First-principles data

formula & case & functional & remark & energy of the transition state less that on the clean surface, both relative to the gas [eV] \\
\hline
surface step CH3OH* → CH3* + OH* on Ru (10-15) precovered by 1.8 (Cp) per nm² & periodic surface cell of 1.69 square nanometres & optB88-vdW//rev-vdW-DF2 & the same calculation in rev-vdW-DF2 missed its lab check on clean surfaces' barriers; the clean surface was searched harder than the layer; the clean surface's cell may differ in width & 0.37 \\